Simulation summary

PET-MAD-S 1.6 (machine-learned potential) run on PbCl2F (I4/mmm, no. 139) (remark: doubtful: the cell and its end members may not have kept one structure) finished: excess enthalpy over a mechanical mixture of Fm-3m PbF3 and Fm-3m PbCl3 = -2.611 meV per atom